First-principles data

rhombohedral YSc5In2N8 (R3m) / PBE / electron effective mass m* 0.46 m₀
orthorhombic NiCdZn2O4 (Amm2) / PET-OMat-S (machine-learned potential) (remark: without LO-TO splitting) / top zone-centre optical mode 547 cm^-1
tetragonal Ba6N2PSb (P4/mmm) / PBEsol / lowest Γ-point phonon frequency excluding acoustic modes (imaginary reported as negative) -177.0 cm^-1
orthorhombic PbAg2ZrTe4 (Cmm2) / PBE / hole effective mass (harmonic mean over directions) 0.386 m₀